Calculated properties

With DD-r²SCAN, we obtain for Fe at the Hf position in baddeleyite-type HfO₂ (N↑ − N↓ equivalent to 6 μB at q = +2 and 5 μB at q = +1) (remark: the same atoms are lower as another defect; the spin is unsure; the host also self-traps holes; from an extrapolated curve; such barriers missed their lab check, and real ones can be far lower) a classical activation energy for hole capture at charge +1, from the CC diagram of 0.04 eV and a Marcus hole-capture barrier, q = +1 of 0.04 eV.